Calculated properties

[DFT-PBEsol] Ga4N2AsP in Pm, 1 + 1 superlattice: average DOS within approximately ±0.4 eV of the Fermi level = 0.072 states/eV per atom
[MACE-MPA-0 (machine-learned potential)] CoNiSSe in P-6m2, 2 + 2 superlattice: heat of formation = -0.22 eV atom⁻¹